Calculated properties

Crystal, Space group, Case, Theory, Remark, Result
SiBr2I* → SiBrI* + Br* on the Si-terminated tetragonal MoSi2(112) surface, -, -, rev-vdW-DF2, not checked against measurements, reaction energy with each species adsorbed separately -0.45 eV
HCl on the hydroxylated (-111) facet of monoclinic-phase HfO2 bearing both terminal (2.3 nm⁻²) and bridging (2.3 nm⁻²) OH, -, "adsorbed as the whole molecule, 0.76 per square nanometre", ωB97M-V//r2SCAN+rVV10, "not checked against measurements; at best metastable, as a reacted form is lower in r2SCAN+rVV10", "adsorption energy, defined as E(adsorbate/surface) − E(surface) − E(free adsorbate) -0.59 eV"
isolated neutral Zr–Cs atom pair, -, "vs. Ecm, classical scattering on the repulsive part of V(r), lowest state found", scalar-relativistic PBE0, not checked against measurements, momentum-transport cross section for collisions at 100 eV 5.92 Å²; momentum-transport cross section for collisions at 300 eV 3.64 Å²; momentum-transport cross section for collisions at 1000 eV 1.94 Å²; momentum-transport cross section for collisions at 3000 eV 1.03 Å²
Co(CO)(NO)_ads → Co(NO)_ads + CO_ads on the Co/Si-terminated (100) face of CoSi (areal density of preadsorbed Si = 15.4 nm⁻²), -, 1.17 nm² of surface per periodic cell, harmonic transition-state theory on r2SCAN+rVV10//rev-vdW-DF2, "the same calculation in rev-vdW-DF2 missed its lab check on clean surfaces' barriers; the surface itself rearranges; the layer rearranges into a higher form than its reference, and a lower one may exist; the slab's lower magnetic state isn't used", base-10 logarithm of the forward reaction rate constant in s⁻¹ at 200 °C 0.2; base-10 logarithm of the forward reaction rate constant in s⁻¹ at 300 °C 2.9; base-10 logarithm of the forward reaction rate constant in s⁻¹ at 400 °C 4.8
"thermal ALD of CuAl2 on Al-terminated θ-CuAl2(001) from Cu(dmap)2, then Al(CH3)2Cl, then H2", -, "doses: 10 Pa for 2 s then 100 Pa for 10 s then 100 Pa for 10 s, with 5 s purges, dmap: 1-dimethylamino-2-propoxide", a mean-field microkinetic model on optB88-vdW//rev-vdW-DF2 (worse than guessing on published processes), "this model missed its lab check; the precursor already loosens a ligand as it lands; the model has no sink for the precursor's carbon, so any that stays limits growth; saturation is unsure, as dense layers rebuild the surface; self-limited growth, off the film's composition, with solid Al2O3 favoured; the amount may depend on the film's assumed reach", net areal density of Al atoms added per cycle at 300 °C 0.76 atoms/nm²; net areal density of Cu atoms added per cycle at 300 °C 1.7 atoms/nm²
"Zn single atom on pristine 1H-phase TaS2 monolayer, free-standing", -, -, rev-vdW-DF2, not checked against measurements, through-plane migration barrier across the sheet from the landing site 3.49 eV
amorphous In-Ga-Zn oxide (In:Ga:Zn = 4:1:1), -, "O atom (bonded to 2 In and 2 Ga; to 1 In, 2 Ga and 1 Zn without the defect; 2.62 Å from the defect) at interstitial H (charge -1; as H on metal; nearest metals Zn at 1.7 Å, Ga at 1.7 Å, Zn at 2.3 Å, Zn at 2.7 Å and Ga at 3.1 Å)", HSE06 on r2SCAN geometries, such values missed their lab check; a learned potential made the glass; usually not the lowest form at this charge, ¹⁷O QCC (C_Q) 3.15 MHz
aqueous cleavage of the Si-Si bond of SiH2-SiH2 in the ring SiH2(SiH2)5 (a cluster model of amorphous silicon) by water, -, associative reaction in pure water with 3 more waters included explicitly, LC-ωPBE-D3(BJ)/SMD//B3LYP-D4, this method missed its lab check, largest free energy barrier at 25 °C measured from the reactants or any preceding minimum 139.6 kJ mol⁻¹; log10 of the pseudo-first-order Eyring rate constant per bond in s⁻¹ at 25 °C in pure water -11.7
gas-phase ligand exchange IrCp(CO)2 + AlH3 → IrH(CO)2 + AlH2Cp, -, -, ωB97X-D3(BJ), -, entropy change of the reaction at 298 K and 1 bar 46.0 J/(mol K); ZPE correction to ΔH_rxn 3.0 kJ mol⁻¹
"Ta/1T-PtSe2 monolayer with one upper-face Se monovacancy (one Ta atom, no substrate)", -, -, HSE06+rVV10 on r2SCAN+rVV10 geometries, the same calculation in r2SCAN+rVV10 missed its lab check; may not be converged, transition-state energy for penetration relative to the free atom -3.96 eV
interstitial F in a-InGaZnO4 cooled at a rate of 3 K ps⁻¹, -, "Fermi energy at EC, chemical potential set by ½F2", HISS, a learned potential made the glass; not checked against measurements, formation energy spread (1σ) over sites at charge -1 0.24 eV
reaction Me-amd* → CH3CNCH3* + CH3N* on Si-terminated MnP-type RhSi(011) (axes b < a < c), -, "Me-amd: N,N'-dimethylacetamidinate", rev-vdW-DF2, not checked against measurements, reaction energy with each species adsorbed separately 0.93 eV
"Mo(110), with half a layer of O in threefold hollows (2×1)", -, "Mo atom (in C5MoO5; bonded to 5 C, and to O of the surface) of reacted Mo(CO)6 (split into C5MoO5 (on Mo and O) and CO (on Mo)), coverage 0.89 per nm²", r2SCAN on r2SCAN+rVV10 geometries, other products may be lower, "Mo Bader charge (ground state) 1.42 e; Bader charge on core-ionised Mo, counting the hole's positive charge 1.09 e; core-hole-induced increase in the adsorbate's Bader electron count (overestimates CT) 0.93"
amorphous In-Ga-Zn-O (In:Ga:Zn = 2:1:2), -, "In atom (bonded to 6 O at 2.13 to 2.36 Å), quenched sample no. 2, free of defects", r2SCAN with semicore states, "such values missed their lab check, which had only other elements; a learned potential made the glass", QCC C_Q for In-115 169 MHz
Zr2Ni2Sn, "P4/mbm, no. 127", r²SCAN geometry, r2SCAN + SOC + Boltzmann transport with a constant mean free path, the same calculation in r2SCAN missed its lab check; the mean Hall coefficient's sign depends on the scattering that is assumed; so anisotropic that a polycrystal's value can lie far from the mean, "low-field Hall coefficient R0 for H ∥ a at T = 295 K 0.722 ×10⁻¹⁰ m³/C; ordinary weak-field Hall coefficient at 295 K with the field along the c axis (negative for electron-like carriers) 4.54 ×10⁻¹⁰ m³/C; 295 K ordinary Hall coeff. (low field, avg. over directions, − for electrons, + for holes) 2.00 ×10⁻¹⁰ m³/C"
AlClI* dissociation to AlI* + Cl* on the CoAl(110) surface exposing both Al and Co, -, -, optB88-vdW//rev-vdW-DF2, this method puts whole depositions too far uphill; a bond is so stretched that an adsorbate may be little more than its pieces, reaction energy with each species adsorbed separately 0.47 eV
a Si dangling bond (backed by two Si and one Ge) near the interface of SiO2 on Si0.75Ge0.25(110) strained to Si, -, "0.8 Å into the Si0.75Ge0.25 from interface 2, total charge 0, reaction: Si• + H2 → Si-H + H", LC-ωPBE, "one path at one site in one model; the released atom ends up bonded, not free; the same calculation in HSE06 missed its lab check", energy of the initial state with respect to the neutral dangling bond plus free H2 0.23 eV; energy of the transition state with respect to the neutral dangling bond plus free H2 1.49 eV; energy change from the isolated neutral dangling bond and gaseous H2 to the final state 0.94 eV; reaction energy ΔEr with non-interacting reactants and non-interacting products 1.06 eV
gas-phase ion-pair formation e⁻ + TaF5(NMe3) → TaF5⁻ + NMe3⁺ + e⁻, -, -, PBE0-D3(BJ)//ωB97X-D3(BJ), not checked against measurements, minimum energy thermochemically required for the reaction at 0 K 7.79 eV
gas-phase protolysis Rh(Me-amd)(CO)2 + CH3OH → Rh(CH3O)(CO)2 + HMe-amd, -, "HMe-amd: N,N'-dimethylacetamidine, Me-amd: N,N'-dimethylacetamidinate", ωB97M-V//ωB97X-D3(BJ), -, Eckart tunnelling factor κ at 100 °C for the highest TS 1; Eckart tunnelling factor κ at 200 °C for the highest TS 1; Eckart tunnelling factor κ at 300 °C for the highest TS 1; Eckart tunnelling factor κ at 400 °C for the highest TS 1
AlCl adsorbed on Al/Ir-terminated IrAl(110), -, 1.02 nm² of surface per periodic cell, r2SCAN+rVV10//rev-vdW-DF2, "not checked against measurements; the surface itself rearranges; a forced packing, past saturation", "average chemisorption or physisorption energy per adsorbate at 10.8 per nm², negative if bound -2.92 eV"
gas-phase insertion MoH2Cp2 + SiH2 → MoH(SiH3)Cp2, -, -, PBE0-D3(BJ)//ωB97X-D3(BJ), the same calculation in ωB97M-V missed its lab check on transition metals' reaction enthalpies, enthalpy of reaction at 298 K -283.4 kJ mol⁻¹
"Si(110), with one H on each top Si atom", -, -, r2SCAN ΔSCF on r2SCAN+rVV10 geometries, -, "Si 2p3/2 binding energy (interior line, about 4 Å deep, referenced to the vacuum level, calibrated to one measured line) 103.88 eV"
cuprite red copper oxide, -, "H-H pair (H_i–H_i), charge 0, C1 symmetry, local vibrational mode: the 6th highest of 6 found about its light atoms, mostly of atoms other than the defect's H and H, in a phonon gap", r²SCAN, "the structure may be metastable in r2SCAN; the defect has a further local mode, which wasn't calculated", fraction of the mode's kinetic energy on one O atom 0.98 Å from the defect H atom 0.51; normalised kinetic energy distribution (KED) weight of the Cu atom contributing more to the mode out of 2 nearby 0.20; mode kinetic energy fraction on the smaller contributor of 2 nearby Cu atoms 0.05; mode KE fraction on one nearby O 0.05; mode localization (kinetic energy fraction) on the defect's H atom closest to O 0.04
La3Os, Pnma, "r2SCAN structure, axes c < a < b", r²SCAN, -, a-axis ρ₀λ figure of merit in the constant-mean-free-path approximation 35.4 ×10⁻¹⁶ Ω m²; ρλ along the b axis at constant λ 27.9 ×10⁻¹⁶ Ω m²; c-axis ρ₀λ figure of merit in the constant-mean-free-path approximation 38.6 ×10⁻¹⁶ Ω m²; resistivity-mean free path product ρλ in the constant-λ approximation (from the orientationally averaged conductivity) 33.3 ×10⁻¹⁶ Ω m²
pristine Cu(111), -, "ordered monolayer of the amine C10H6F17N (R-NH2 → RNH2*, R = 1H,1H,2H,2H-perfluorodecyl)", r2SCAN+rVV10 on rev-vdW-DF2 geometries, "not checked against measurements; a small difference, which magnifies errors", energy change per molecule added on taking the packing density from 2.60 to 3.04 per nm² (negative if energy is released) -2.6 eV; energy change per molecule added on taking the packing density from 3.04 to 3.64 per nm² (negative if energy is released) -1.0 eV
tantalum heminitride (Ta2N), "P-31m, no. 162", "vacancy-assisted Mo migration, substituting for Ta, as a complex with a vacant Ta site", PBEsol on r2SCAN geometries, not checked against measurements, "vacancy–solute binding energy, positive for attraction 0.24 eV"
reaction (EtCp)* → cyclo[C(CHCH3)CHCHCHCH]* + H* on Al-terminated RuAl(100), -, -, rev-vdW-DF2, not checked against measurements, reaction energy with each species adsorbed separately -0.32 eV
amorphous In-Ga-Zn-O (In:Ga:Zn = 5:1:6), -, "Zn atom (bonded to 5 O; 3.71 Å from the defect) at an O vacancy holding two H (charge 0; as two H on metals; the missing O was bonded to 1 In, 1 Ga and 1 Zn; nearest metals Zn at 1.9 Å, Ga at 1.9 Å, In at 2.3 Å, Zn at 3.4 Å and Zn at 3.5 Å)", LAK on r2SCAN geometries, such values missed their lab check; a learned potential made the glass, ⁶⁷Zn NMR quadrupolar coupling parameter C_Q -15.1 MHz
the gas-phase dissociative ionization e⁻ + WO2(NMe2)2 → WO2(NMe2)⁺ + NMe2 + 2 e⁻, -, -, ωB97M-V//ωB97X-D3(BJ), not checked against measurements, minimum energy thermochemically required for the reaction at 0 K 12.03 eV
gaseous GaCl(OH2), -, name: aquachlorogallium, ωB97M-V//ωB97X-D3(BJ), -, Ga(4p) character of the attached electron's orbital after anion fragmentation 91 %; ⟨r²⟩^(1/2) of the extra electron's orbital in the dissociated anion 2.5 angstrom
amorphous In-Zn-O with In:Zn = 1:5, -, "H atom (neighbours Zn at 1.67 Å (which has 4 O), Zn at 1.74 Å (3 O); nearest O at 2.39 and 2.40 Å) with the most spin in its sphere at interstitial H (charge 0; as H on metal; nearest metals Zn at 1.7 Å, Zn at 1.7 Å, Zn at 2.4 Å, Zn at 2.5 Å and Zn at 2.9 Å)", LAK on r2SCAN geometries, a learned potential made the glass; the structure isn't a minimum in HSE06; this form is never the stable one in HSE06, isotropic hyperfine constant A_iso of ¹H 618 MHz; A_min(¹H) (hyperfine principal value of smallest magnitude) 617 MHz; intermediate-magnitude principal value of the ¹H hyperfine tensor 618 MHz; ¹H A-tensor principal value (largest by absolute value) 619 MHz
K3Au5Pb, "Imma, no. 74", r2SCAN-optimized geometry with lattice parameters a < c < b, HSE06, -, average Fermi velocity 6.93 ×10⁵ m/s